Calculated properties

orthorhombic GdY2PdPt2In3 [Amm2, #38] by r2SCAN → free-carrier plasma frequency 3.19 eV, √⟨v_F²⟩ 3.31 ×10⁵ m/s, product of electrical resistivity ρ and carrier mean free path λ 19.8 ×10⁻¹⁶ Ω m², minimum plasma frequency 2.39 eV, largest principal plasma frequency 4.22 eV, ρλ product along the best axis 12.4 ×10⁻¹⁶ Ω m²